DFT results

Within rev-vdW-DF2 on r²SCAN+rVV10 geometries, isolated Sc atom on a suspended pristine 1T-TiS2 monolayer (remark: the same calculation in r2SCAN+rVV10 missed its lab check) is found to have a binding energy at the most stable site, relative to the free atom (positive = bound) of 6.10 eV and a transition-state energy for penetration relative to the free atom of -3.51 eV. An ordered monolayer of the carboxylic acid C13H26O2 (R-COOH → RCOO* + H*, R = dodecyl, H* on a surface anion) on bare (101)-oriented anatase TiO2 substrate (5.17 × 10¹⁴ molecules/cm², 2 per cell) was studied in BEEF-vdW on rev-vdW-DF2 geometries (remark: this kind of calculation missed its lab check; such changes were mostly too negative), where its surface-dipole contribution to the work function change on coating (vacuum-level step, no band bending) equals -0.94 eV. An As self-interstitial in zinc-blende gallium(III) arsenide (space group #216) (charge 0, spin 1/2, about Cs symmetry, nucleus: As with 4 Ga at 2.44 to 2.48 Å, 3.24 Å from the atom with the most spin, mean of 2 alike) was studied in DD-PBE0 on HSE06 geometries (remark: the isotropic part lacks core polarization), where its ⁷⁵As isotropic hfcc equals 132 MHz and its axial hyperfine interaction parameter b for ⁷⁵As (where A∥ = a + 2b) equals 10.8 MHz. Within B2GP-PLYP-D3(BJ)//ωB97X-D3(BJ), gaseous NbI3⁻ (quartet, anion of: niobium triiodide) (remark: the doublet is spin-contaminated, so the true gap may differ much) is found to have a doublet-state electronic energy with respect to the quartet state of 0.57 eV.